formula	theory	remark	film material's bulk static relative permittivity normal to the interface	bulk electronic dielectric constant of the film material normal to the interface
SrHfO$_3$ (010) [Pnma] on top of Rh (100) [Fm-3m]	r²SCAN+rVV10	this method missed its lab check	29.0	4.09